First-principles data

In the lab, ScTe (P63/mmc) shows a density of 5.65 g/cm³ (hexagonal, 298 K).
Task: estimate the r2SCAN+rVV10 result for NiAs-type scandium monotelluride.
Answer: crystal density 5.66 g/cm3, cohesive energy of the solid 4.72 eV/atom and DOS at the Fermi level 0.68 per eV per atom

Task: estimate the r2SCAN+D4 result for (HF)3(NF3) (R3).
Answer: crystal density 1.64 g/cm3 and energy relative to competing phases 23 meV per atom

Task: estimate the r2SCAN result for TlPbCO3F (P-6m2, hexagonal).
Answer: crystal density 6.81 g/cm3, energy relative to competing phases 12 meV per atom and cohesive energy of the solid 4.73 eV/atom

Experiment gives GeS2 (orthorhombic, Fdd2) a density of 2.94 g/cm³ (287 K). Experiment gives GeS2 (phase not stated) a cohesive energy of 3.63 eV per atom (heats of formation).
Task: estimate the r2SCAN result for GeS2 (P42/nmc).
Answer: crystal density 3.25 g/cm3, energy relative to competing phases 40 meV per atom and cohesive energy of the solid 3.62 eV/atom

Q: What does r2SCAN+D4 give for HfI3 (hafnium(III) iodide) (P6_3/mcm, hexagonal)?
A: The crystal density is 6.04 g/cm3, the energy relative to competing phases is -35 meV per atom and the DOS at the Fermi level is 0.33 per eV per atom.

Q: What does r2SCAN give for TlLaSe2 (R-3m)?
A: The crystal density is 6.42 g/cm3, the energy relative to competing phases is -29 meV per atom and the cohesive energy of the solid is 4.43 eV/atom.

Task: estimate the r2SCAN result for PtCuAl2 (Fm-3m).
Answer: crystal density 9.46 g/cm3, energy relative to competing phases 75 meV per atom and DOS at the Fermi level 0.21 per eV per atom

Task: estimate the r2SCAN result for CsCaTaO4 (I-4).
Answer: crystal density 3.85 g/cm3, energy relative to competing phases 118 meV per atom and cohesive energy of the solid 6.04 eV/atom

Q: What does r2SCAN+rVV10 give for half-Heusler BiCoHf?
A: The crystal density is 12.89 g/cm3, the energy relative to competing phases is -66 meV per atom and the cohesive energy of the solid is 5.08 eV/atom.

Q: What does r2SCAN+rVV10 give for Ti2NbIn (P4/mmm)?
A: The crystal density is 6.93 g/cm3, the cohesive energy of the solid is 5.02 eV/atom and the DOS at the Fermi level is 0.857 per eV per atom.

Experimentally, Ni2P (P-62m) has a density of 7.2 g/cm³ (pycnometry).
Task: estimate the PBEsol result for Ni2P (dinickel phosphide) (Fm-3m, cubic).
Answer: crystal density 7.07 g/cm3 and DOS at the Fermi level 0.78 per eV per atom

Task: estimate the r2SCAN result for SrLu2Pd3 (P4/mmm).
Answer: crystal density 9.62 g/cm3, energy relative to competing phases 13 meV per atom, cohesive energy of the solid 4.62 eV/atom and DOS at the Fermi level 0.54 per eV per atom